1. Ba12SrCa3 in P4/mmm: DFT (r2SCAN) density 3.11 g/cm³